Calculations on an interstitial chlorine atom (Clᵢ) in 3C-SiC in #216 (+1 charge state, 1 × 10²⁰ defects per cm³, excluding phonon scattering by free carriers) with r2SCAN + T-matrix and Boltzmann transport (remark: this method missed its lab check on dopants that give free carriers; the defect's scattering is probably a little low; may not be converged in the phonon mesh) yield a lattice thermal conductivity at 200 K of 361 W/(m K), a lattice thermal conductivity at 400 K of 186 W/(m K) and a lattice thermal conductivity at 600 K of 130 W/(m K).